Computed values

## Zn3Mg3S2Se4 (space group P3m1)
TASK results
electron band mass: 0.24 m₀